ScInCs2H6 (space group Fm-3m), in the unit cell of Cs2InAlH6
functional: PBEsol
direction-averaged hole mass mh (harmonic mean): 0.504 m0

AlY2LaO6 (space group Cm)
functional: PBE
remark: doubtful
direction-averaged hole mass mh (harmonic mean): 1.387 m0

molybdenum disulphide, ultrathin sheet, in-plane εxx = εyy = -1.2%
functional: PBEsol
direction-averaged hole mass mh (harmonic mean): 0.600 m0
strain energy: 4.941 meV/atom
mean in-plane 2D stress (positive = tensile): -2.183 N/m

TaBiC2 (space group R3m)
functional: r2SCAN+rVV10
remark: doubtful
direction-averaged hole mass mh (harmonic mean): 0.554 m0

beta-lead(II) fluoride, (001) biaxial strain, ε = +2.4%
functional: PBE
direction-averaged hole mass mh (harmonic mean): 3.943 m0
strain energy: 6.499 meV/atom
average in-plane stress (tensile positive): 2.491 GPa

Sn2PbBaO6 (space group P4/mmm), pressurized to 15 GPa
functional: PBEsol
remark: doubtful
direction-averaged hole mass mh (harmonic mean): 1.311 m0

NbSn2InO6 (space group P4/mmm), in the unit cell of InPb2NbO6
functional: PBEsol
remark: doubtful
direction-averaged hole mass mh (harmonic mean): 0.666 m0

titania (space group P3_221), ε = +1.6% along [1-100], all other strain components zero
functional: GFN1-xTB (tight binding)
remark: doubtful
direction-averaged hole mass mh (harmonic mean): 2.669 m0
expt.: unstrained TiO2 (anatase, I41/amd): hole mass 0.8 m_e